[HSE] Na₃PuO₄ (space group Fmmm), under biaxial strain of +2.4% in the (001) plane: largest on-site spin moment = 3.478 μB
[GGA-PBEsol] CoRhCl6 (space group R-3), at 6 GPa: largest on-site spin moment = 0.000 μB
[GGA-PBEsol] Cs₂CaMn₂Te₄ (space group C2/m), (010) in-plane biaxial strain of +2.4%, no out-of-plane cell relaxation: largest on-site spin moment = 3.972 μB, strain energy per atom = 5.737 meV/atom, mean in-plane stress (negative in compression) = 1.083 GPa
[B3LYP] BaOsF₆ (space group R3̄m): largest on-site spin moment = 1.042 μB